DFT results

| Compound | Symmetry | System | Method | Computed band gap [eV] |
|---|---|---|---|---|
| (11-20) RuCu2Al6 surface | P-3m1 | 8.1 Å film | r2SCAN+SOC | 0.0 |